Computed values

Crystal, Symmetry, System, Functional, Remark, Result
ClCu6InO8, Fm-3m, "neutral oxygen-site vacancy (V_O), 32 atoms/cell", LDA+U, -, electronic density of states near the Fermi level (within about 0.4 eV) 0.460 states/eV per atom
stannite CdCu2SiTe4, I-42m, "rhenium substituting for cadmium (Re_Cd), 1/4 substitution", DFT (PBEsol), "doubtful: the moment doesn't fit the electron count, so bands are partly filled on this k-mesh", total spin moment m_s of the cell 1.23 Bohr magnetons; maximum spin magnetic moment on a single atom 0.580 Bohr magnetons
ordered HfSn0.5Ge0.5O4, Pmmm, -, HSEsol, -, calculated widest DOS gap near the Fermi level E_F 3.438 eV; calculated ε(lowest unoccupied) − ε(highest occupied) 3.438 eV
Cu5S7Si2, P1, "zinc substituting for silicon (Zn_Si), 1/4 substitution", HSE06 hybrid DFT, -, energy of substitution 1.62 eV
MgSn3, I4/mmm, "bismuth substituting for tin (Bi_Sn) (site 2 of 2), 1/24 substitution", DFT (PBEsol), -, energy of substitution 0.17 eV
Co2Cu3Zr3, P31m, -, HISS, -, electronic density of states near the Fermi level (within about 0.4 eV) 0.543 states/eV per atom
MnNiPd6, P4/mmm, "gold substituting for palladium (Au_Pd) (next to 2 Mn, 2 Ni and 8 Pd), 1/24 substitution", DFT (PBEsol), -, energy of substitution -0.05 eV
S3Sn2Tl2, C2/c, "neutral sulfur-site vacancy (V_S) (2-fold site), 28 atoms/cell", HISS+SOC, -, calculated widest DOS gap near the Fermi level E_F 0.592 eV; calculated ε(lowest unoccupied) − ε(highest occupied) 0.592 eV
Ge2SiTi3Zr3, P-62m, "(10-10) face, 12.1 Å thin film", r2SCAN meta-GGA, -, mean nearest-neighbour (NN) spacing 2.656 Å; film thickness (nucleus to nucleus) 10.62 Å; closest atom–atom distance 2.515 Å
La2Au7Al3, P2/m, "neutral B interstitial, 24-atom cell, from the pure elements", mBEEF, doubtful: it includes the strain energy of another functional's geometry, E_f 1.96 eV
awaruite (FeNi3), -, "beryllium substituting for iron (Be_Fe), 1/8 substitution", DFT (PBEsol), -, electronic density of states near the Fermi level (within about 0.4 eV) 0.826 states/eV per atom; spin polarisation in the vicinity of the Fermi level -53.03 %; total spin moment m_s of the cell 33.61 Bohr magnetons; maximum spin magnetic moment on a single atom 2.850 Bohr magnetons
Ge6C, C2/m, "P substituting for Ge (site 5 of 6), 1 in 24", PET-OMAD-S (machine-learned potential), -, energy of substitution 0.01 eV
Co6MoTi, P4/mmm, "iron substituting for cobalt (Fe_Co) (next to 8 Co, 2 Mo and 2 Ti), 1/24 substitution", r2SCAN meta-GGA, "doubtful: the cells may be in different spin or electronic states, so their differences needn't come from the stated change", electronic density of states near the Fermi level (within about 0.4 eV) 0.750 states/eV per atom; total spin moment m_s of the cell 15.61 Bohr magnetons
ordered LaSe0.75S1.25, P1, -, r2SCAN meta-GGA, -, mixing energy relative to LaSe2 and LaS2 in the P21/c structure 10.79 meV per atom
RhF3, Fd-3m, "neutral Rh vacancy, 32-atom cell", HSE06 hybrid DFT, doubtful, calculated widest DOS gap near the Fermi level E_F 1.058 eV
CrNaSe2, R3m, -, DFT (PBEsol), -, polycrystalline shear modulus in the Voigt-Reuss-Hill approximation 25.75 GPa; E_VRH 66.43 GPa; C11 104.7 GPa; C12 32.95 GPa; C13 29.09 GPa; C33 85.76 GPa
CaGe2NiRu, I-4m2, "(100) face, 8.0 Å thin film", MACE-MPA-0 (machine-learned potential), -, γ_surf 1.32 J/m²
Al4BGaN6, P3, "neutral boron-site vacancy (V_B), 72 atoms/cell", GW (G0W0@r²SCAN), -, calculated widest DOS gap near the Fermi level E_F 2.947 eV; calculated ε(lowest unoccupied) − ε(highest occupied) 1.843 eV
BrK3O, P4/mbm, "(101) face, 10.6 Å thin film", r2SCAN meta-GGA, -, ionization energy 1.57 eV
CaNi4Sb2, P42/mnm, -, MACE-MPA-0 (machine-learned potential), -, bulk modulus B 106 GPa
Ti7Ni3, P63mc, "(10-10) surface, 13.5 Å film", HSEsol, doubtful: it includes the strain energy of another functional's geometry, γ_surf 2.09 J/m²
Au2Nb2Ta, Fmmm, -, HSE12, -, electronic density of states near the Fermi level (within about 0.4 eV) 0.466 states/eV per atom
Cs2O4Rb2Rh, Cm, -, DFT (PBEsol), -, volume per atom 22.4 Å^3/atom
S8SnTaW2, -, "chlorine substituting for sulfur (Cl_S) (next to 3 W) in a sheet, 1/32 substitution", WC, -, electronic density of states near the Fermi level (within about 0.4 eV) 0.293 states/eV per atom